DFT results

Crystal; Space group; Case; Theory; Remark; Highest spin moment of any atom [μB]
KMnCl₃; P2₁/m, monoclinic; (010) surface, 7.8 Å film; EV93; not the ground state; 4.472